Calculated properties

monoclinic WCoMo$_{2}$ (space group C2/m, no. 12) by MACE-MPA-0 (machine-learned potential) (remark: doubtful: the cell and its end members may not have kept one structure) => mixing energy relative to WMo$_{3}$ and WCo$_{3}$ in the P2/m structure 150.1 meV/atom